(O$_2$)_i in a-InGaZnO$_4$ (270 K/ps quench), at a void-edge site hosting molecular O$_2$ (S = 1) at q = 0, neither O coordinated to a metal by DFT-HSE06 (remark: a learned potential made the glass; not checked against measurements, and a related check on crystals missed; one site in one model) → E$_c$ − ε(0/2-) 0.24 eV, E$_c$ − ε(0/-) 0.24 eV, E$_c$ − ε(-/2-) 0.23 eV